Crystal & Symmetry & System & Functional & Remark & Static dielectric constant ε$_0$ & measured \\
\hline
KO$_2$RbTl$_2$ & Cm, no. 8 & - & r2SCAN+D3(BJ)-ATM & - & 9.4 & - \\
beta′-molybdic oxide & - & +2% (001) biaxial strain & DFT-PBEsol & doubtful & 43.8 & unstrained MoO3 (Pnma): static permittivity = 17 (at 1 kHz) \\
AlCu$_2$InO$_4$ & P2/m, no. 10 & - & DFT-PBEsol & doubtful & 9.5 & - \\
Ge$_2$HgO$_6$Zn & R3, no. 146 & - & DFT-PBEsol & doubtful & 22.5 & - \\
Li3H3I2ClBr3 & Cm & +0.5% biaxial strain in the (001) plane & DFT (r2SCAN) & - & 5.0 & - \\
Li6AsP & P-3m1 & 2 + 2 superlattice & DFT-PBEsol & - & 11.8 & - \\
silicon(IV) oxide & I-4, no. 82 & - & DFT (r2SCAN) & - & 3.6 & SiO2 (amorphous, fused silica): static permittivity = 3.78 \\
Ag$_2$MgO$_4$Si & C2/m, no. 12 & - & DFT (r2SCAN) & - & 11.1 & - \\